First-principles data

Q: What does r²SCAN+rVV10 give for the reaction P-O + NH3 → P-NH2 + H-O of one molecule with one P-O bond in P-doped amorphous SiO2 (PSG) with eight Si atoms for every P atom (simulation cell Si32P4O74) (unreacted molecule beside one P–O bond (1.59 Å, chosen for a low saddle-point energy), P under attack 4-fold coordinated by O, leaving O 2-fold by P at 132° to the bond) (remark: the glass is a bond-switching model)?
A: The internuclear distance r between the attacked phosphorus and the leaving oxygen is 1.59 Å, the d(P–N) between the attacked atom and the N from the molecule is 3.79 Å, the distance of the transferred hydrogen atom from the molecule's nitrogen atom is 1.02 Å and the distance between the leaving-group oxygen and the transferring hydrogen is 3.35 Å.